LDA on r2SCAN+rVV10 geometries predicts that a free-standing (-111) film of 6 cation layers cut from monoclinic (P21/c) ZrO2 (with 2 H2O taken up on each face, doped with 1 Al for Zr and 1 interstitial H per 44 Å² cell, dopants in the second cation layer) (remark: the same calculation in r2SCAN+rVV10 missed its lab check) has a segregation energy relative to the film center (negative = favorable) of -0.163 eV per Al.